DFT results

substitutional N at the O site in low-density amorphous InGaZnO4 (ρ = 4.75 g/cm³), at an O site originally bonded to Zn at 2.06 Å, In at 2.07 Å, In at 2.09 Å
functional: HSE06 (relaxed in HSE06)
remark: a learned potential made the glass; not checked against measurements, and a related check on crystals missed; one site in one model
ΔE for filling V_O with ½N2 (q = 0 → -1, EF = E_CBM, negative if favorable): 1.24 eV
ΔE for filling V_O with ½N2 (q = +2 → -1, EF = E_CBM, negative if favorable): -0.06 eV